{"compound": "MgV2N3", "space_group": "No. 166", "method": "r²SCAN", "calculated density [g cm⁻³]": 5.27, "energy above the convex hull of competing phases [meV/atom]": 60, "cohesive energy [eV per atom]": 5.43, "electronic density of states at the Fermi level N(EF) [per eV per atom]": 0.27}
{"compound": "3C-SiC", "space_group": "No. 216", "method": "HSE", "calculated Eg [eV]": 2.23, "experiment": "band gap = 2.2 eV (β (cubic, diamond-type))"}